Computed values

compound, space group, case, theory, conduction-band effective mass [m_e]
ordered Sc0.5Al0.5N, "Cm, #8", cell parameters taken from ScGaN2, DFT-LDA, 0.84